CsCuCl₂ in P4/nmm by PBEsol → effective mass of electrons 0.31 m_e
AgCaCoH₆ in F4̄3m by RPA@r²SCAN → ΔHf -0.2 eV per atom
Sn8SSe3Te4 in R-3m by PET-MAD-S 1.6 (machine-learned potential) → compression modulus 43 GPa
Na₂Rh in Fm3̄m, at p = 2 GPa by SCAN → electronic density of states near the Fermi level (within about 0.2 eV) 1.358 states/eV per atom, average Fermi velocity 1.148 10⁵ m/s, spin polarization ratio near the Fermi energy -92.36 %, maximum site-projected spin moment 0.840 μB
Be₂Si₂P₃Sb in C2 by r2SCAN → ΔHf -0.3 eV per atom
BeS in Fm3̄m by TASK → computed band gap 2.1 eV [expt.: BeS (F-43m): band gap 5.5 eV]
TaNb₃C₂P₂ in P3m1 by r2SCAN → ΔHf -0.9 eV per atom
Hg₄S₂SeTe in I4̄2m by vdW-DF-C09 → ΔHf -0.2 eV per atom
RbNa2AgO2 in Pnnm by optB88-vdW (remark: doubtful: it includes the strain energy of another functional's geometry) → ΔHf -1.2 eV per atom
HgBeZn₂S₂Se₂ in P2, +3% shear deformation between [001] and [010] by PET-MAD-S 1.6 (machine-learned potential) → lowest optical phonon frequency at Γ (imaginary shown as negative) 45.24 cm⁻¹
K₂AgCuTe₂ in P6̄m2 by PBEsol → volume per atom 30 Å³/atom
MgCdSnS3 in Cm by MN15 → computed band gap 2.8 eV